Computed values

Sr3InAlSi2 in Imm2, (010) surface, 11.9 Å film
functional: SOGGA
remark: doubtful: it includes the strain energy of another functional's geometry
surface energy: 0.89 J/m2

MoSi2-type AlAu2 in I4/mmm, No. 139, (101) face, 6.2-Å-thick slab
functional: HSE06
remark: doubtful: it includes the strain energy of another functional's geometry
surface energy: 1.20 J/m2

perovskite GaLuO3, (100) face, 11.0-Å-thick slab
functional: HSE12s+SOC
remark: doubtful: it includes the strain energy of another functional's geometry
surface energy: 1.44 J/m2

hexagonal CdTe, (10-10) face, 11.9-Å-thick slab
functional: LDA
remark: doubtful: it includes the strain energy of another functional's geometry
surface energy: 0.30 J/m2

NiCoAs in P-62m, No. 189, (10-10) face, 10.4-Å-thick slab
functional: AM05
remark: doubtful: it includes the strain energy of another functional's geometry
surface energy: 1.74 J/m2

HgRbBr3 in C2/m, No. 12, (110) face, 8.3-Å-thick slab
functional: PBEsol
surface energy: 0.08 J/m2

Na2K in P63/mmc, No. 194, (10-10) face, 19.0-Å-thick slab
functional: SOGGA
remark: doubtful: it includes the strain energy of another functional's geometry
surface energy: 0.19 J/m2

AlCu2LaMg in I-4m2, No. 119, (100) face, 4.1-Å-thick slab
functional: TM
remark: doubtful: it includes the strain energy of another functional's geometry
surface energy: 1.32 J/m2

NiZr4S8 in C2/m, No. 12, (100) face, 4.2-Å-thick slab
functional: r²SCAN
surface energy: 1.09 J/m2

GaNi2Mg in P4/mmm, No. 123, (110) face, 4.1-Å-thick slab
functional: MS-PBEl
remark: doubtful: it includes the strain energy of another functional's geometry
surface energy: 1.27 J/m2

Pt7Mg3 in C2/m, No. 12, (100) face, 20.8-Å-thick slab
functional: r2SCAN+D3(BJ)
surface energy: 2.00 J/m2

La2Mg in Cmcm, No. 63, (001) face, 8.6-Å-thick slab
functional: vdW-DF
remark: doubtful: it includes the strain energy of another functional's geometry
surface energy: 0.86 J/m2

HfFe4Ge6 in I-42m, (001) surface, 8.6 Å film
functional: r²SCAN
remark: doubtful: the cells may be in different spin or electronic states, so their differences needn't come from the stated change
surface energy: 1.95 J/m2

Ga2Au3Pd3 in P-62m, No. 189, (10-10) face, 12.2-Å-thick slab
functional: HSE06
remark: doubtful: it includes the strain energy of another functional's geometry
surface energy: 1.19 J/m2

Cs2CeCl6 in Fm-3m, (111) surface, 18.3 Å film
functional: r²SCAN
surface energy: 0.07 J/m2

PbYb in P4/mmm, No. 123, (101) face, 8.3-Å-thick slab
functional: PBEsol
surface energy: 0.67 J/m2

WV in P4/nmm, No. 129, (100) face, 9.2-Å-thick slab
functional: HSE06
remark: doubtful: it includes the strain energy of another functional's geometry
surface energy: 3.74 J/m2

W5Mo4 in I4/mmm, (101) surface, 11.9 Å film
functional: r²SCAN
surface energy: 3.78 J/m2

Sc2GeTe in P63/mmc, No. 194, (11-20) face, 4.0-Å-thick slab
functional: PBEsol
surface energy: 1.06 J/m2

IrV2Ti in Ama2, No. 40, (110) face, 3.9-Å-thick slab
functional: PBEsol
surface energy: 2.74 J/m2

In5Ag12Au2 in C2/m, No. 12, (100) face, 13.1-Å-thick slab
functional: HSE06
remark: doubtful: it includes the strain energy of another functional's geometry
surface energy: 0.73 J/m2

CaAu2AgAl2 in P-3m1, (11-20) surface, 11.1 Å film
functional: MACE-MPA-0 (machine-learned potential)
surface energy: 0.88 J/m2

Y3C in Immm, No. 71, (010) face, 9.9-Å-thick slab
functional: r2SCAN+SOC
remark: doubtful: it includes the strain energy of another functional's geometry
surface energy: 0.85 J/m2

SnIn2Pd2RhY3 in Amm2, No. 38, (010) face, 19.7-Å-thick slab
functional: r²SCAN
surface energy: 1.41 J/m2

Fe2BaSe4 in I4/m, No. 87, (101) face, 12.9-Å-thick slab
functional: SevenNet-l3i5 (machine-learned potential)
remark: not the ground state
surface energy: 0.36 J/m2

Co8N in Fm-3m, No. 225, (111) face, 12.3-Å-thick slab
functional: PBEsol
surface energy: 2.58 J/m2

IrPTe in P213, No. 198, (001) face, 6.0-Å-thick slab
functional: PBEsol
surface energy: 1.21 J/m2

Pt2NiAl4 in R-3m, (10-10) surface, 4.8 Å film
functional: r²SCAN
surface energy: 1.73 J/m2

SrBaPBr in R3m, No. 160, (11-20) face, 4.5-Å-thick slab
functional: PBEsol
surface energy: 0.55 J/m2

WTa10 in C2/m, No. 12, (001) face, 18.5-Å-thick slab
functional: PET-OMat-S (machine-learned potential)
surface energy: 2.57 J/m2

Mg2B in P-3m1, No. 164, (11-20) face, 6.3-Å-thick slab
functional: r²SCAN
surface energy: 1.22 J/m2

LaCa4 in R-3m, No. 166, (11-20) face, 3.8-Å-thick slab
functional: r²SCAN
surface energy: 0.65 J/m2